formula, functional, remark, activation energy from the adsorbed reactant [eV]
decomposition of surface-bound AlH3F to surface-bound AlH2F and hydrogen adatom on Ru(0001), r2SCAN+rVV10//rev-vdW-DF2, the same calculation in rev-vdW-DF2 missed its lab check, 0.10
the reaction MoO(OH)Br2* → MoOBr2* + OH* on Mo(110), rev-vdW-DF2, this method missed its lab check; further bonds break past the saddle, 0.91